Computed values

With MS2, we obtain for the (010) surface of In3GaP2As2 (Cm) (6.2 Å film) (remark: doubtful: it includes the strain energy of another functional's geometry) a γ_surf of 0.69 J/m^2.
Calculations on the (100) surface of Si2CN4 (Aea2) (8.3 Å film) with GGA-PBEsol yield a γ_surf of 1.33 J/m^2.
With GGA-PBE, we obtain for the (001) surface of intermetallic WMo2 (Fmmm, No. 69) (20.0 Å thick layer) (remark: doubtful: it includes the strain energy of another functional's geometry) a γ_surf of 2.81 J/m^2.
Calculations on the (110) surface of ZrGeTe4 (Cmc21) (11.5 Å film) with GGA-PBE yield a γ_surf of 0.51 J/m^2.
Calculations on the (10-10) surface of MnNbP2 (P-3m1) (5.7 Å film) with MACE-MPA-0 (machine-learned potential) yield a γ_surf of 1.37 J/m^2.
With MACE-MPA-0 (machine-learned potential), we obtain for the (110) surface of PtCuO2 (platinum copper oxide) (Pmna, No. 53) (6.6 Å thick layer) a γ_surf of 1.05 J/m^2.
Experimentally, the (001) surface of MgO (Fm-3m) has a surface energy of 1.2 J/m² ((001) face, extrapolated to 0 K). With PBE+D3, we obtain for the (001) surface of magnesium oxide (MgO) (Fm-3m, No. 225) (4.3 Å thick layer) a γ_surf of 1.24 J/m^2.
With GGA-PBE, we obtain for the (001) surface of scheelite-type rubidium pertechnetate (6.5 Å thick layer) a γ_surf of 0.18 J/m^2.
Calculations on the (100) surface of HfNi2Si2 (hafnium nickel silicide) (I4/mmm, No. 139) (7.4 Å thick layer) with revPBE (remark: doubtful: it includes the strain energy of another functional's geometry) yield a γ_surf of 2.06 J/m^2.
As measured, the (110) surface of ZnTe (F-43m) has a surface energy of 0.56 J/m² ((110) face, fracture energy, fracture experiments). With GGA-PBE, we obtain for the (110) surface of zincblende zinc telluride (10.6 Å thick layer) (remark: doubtful: it includes the strain energy of another functional's geometry) a γ_surf of 0.29 J/m^2.
With GGA-PBE, we obtain for the (010) surface of LiSr2Ge3 (Pnnm) (5.9 Å film) (remark: doubtful: it includes the strain energy of another functional's geometry) a γ_surf of 0.44 J/m^2.
With PET-OMat-S (machine-learned potential), we obtain for the (010) surface of MgCdZn2S4 (magnesium cadmium zinc sulfide) (Cm, No. 8) (9.8 Å thick layer) a γ_surf of 0.37 J/m^2.
Calculations on the (100) surface of Sr2TiSnO6 (I4/m) (5.7 Å film) with GGA-PBE yield a γ_surf of 0.79 J/m^2.
Calculations on the (001) surface of cadmium hafnate (CdHfO3) (C2/m, No. 12) (14.1 Å thick layer) with GGA-PBE yield a γ_surf of 0.82 J/m^2.
With PBE+D3(BJ), we obtain for the (100) surface of Si2CGe (Pmn21) (9.9 Å film) (remark: doubtful: it includes the strain energy of another functional's geometry) a γ_surf of 0.80 J/m^2.
With GGA-PBE, we obtain for the (110) surface of B2 TiRu (Pm-3m, No. 221) (6.5 Å thick layer) a γ_surf of 2.56 J/m^2.
Calculations on the (001) surface of intermetallic RuCo5 (P2/m, No. 10) (18.6 Å thick layer) with r²SCAN (remark: doubtful: it includes the strain energy of another functional's geometry) yield a γ_surf of 2.49 J/m^2.
With PET-MAD-S 1.6 (machine-learned potential), we obtain for the (0001) surface of Ga13C2 (R-3m) (11.9 Å film) a γ_surf of 1.26 J/m^2.
Calculations on the (001) surface of PbCl2-type barium chloride (9.4 Å thick layer) with GGA-PBEsol yield a γ_surf of 0.27 J/m^2.
With revTPSS, we obtain for the (100) surface of CsAuBr3 perovskite (I4/mmm, No. 139) (11.9 Å thick layer) (remark: doubtful: it includes the strain energy of another functional's geometry) a γ_surf of 0.09 J/m^2.
Calculations on the (001) surface of nickel antimony sulfide (NiSbS) (P213, No. 198) (8.8 Å thick layer) with GGA-PBEsol yield a γ_surf of 0.62 J/m^2.
With DFT-LDA, we obtain for the (11-20) surface of AlBN2 (P3m1, No. 156) (4.3 Å thick layer) (remark: doubtful: it includes the strain energy of another functional's geometry) a γ_surf of 1.79 J/m^2.
Calculations on the (100) surface of WMoN2 (tungsten molybdenum nitride) (Imm2, No. 44) (7.2 Å thick layer) with optB88-vdW (remark: doubtful: it includes the strain energy of another functional's geometry) yield a γ_surf of 2.25 J/m^2.
With DFT-LDA, we obtain for the (11-20) surface of Zn4S3Se (P3m1, No. 156) (7.6 Å thick layer) a γ_surf of 0.54 J/m^2.
Calculations on the (11-20) surface of Ti2NP (R-3m, No. 166) (4.8 Å thick layer) with PET-OMAD-S (machine-learned potential) yield a γ_surf of 1.87 J/m^2.
With PET-OMat-S (machine-learned potential), we obtain for the (100) surface of B31 manganese phosphide (10.4 Å thick layer) a γ_surf of 2.28 J/m^2.
Calculations on the (001) surface of intermetallic Pt3Pd2 (C2/m, No. 12) (13.1 Å thick layer) with EAM (force field) yield a γ_surf of 2.03 J/m^2.
With GGA-PBEsol, we obtain for the (010) surface of InAl2PAs2 (Cm, No. 8) (4.1 Å thick layer) a γ_surf of 0.63 J/m^2.
Calculations on the (11-20) surface of Ge2STe (R3m, No. 160) (10.0 Å thick layer) with PET-OMat-S (machine-learned potential) yield a γ_surf of 0.25 J/m^2.
As measured, SiO2 (quartz, P3121) has a mean surface energy of 0.78 J/m² (powder). Calculations on the (0001) surface of α-quartz silica (5.5 Å thick layer) with RPBE+D3 (remark: doubtful: it includes the strain energy of another functional's geometry) yield a γ_surf of 2.22 J/m^2.
Calculations on the (11-20) surface of InAlPAs (R3m, No. 160) (6.2 Å thick layer) with SevenNet-l3i5 (machine-learned potential) yield a γ_surf of 0.57 J/m^2.
Calculations on the (100) surface of Ti3MoN2 (titanium molybdenum nitride) (Imm2, No. 44) (4.1 Å thick layer) with PET-OMat-S (machine-learned potential) yield a γ_surf of 1.74 J/m^2.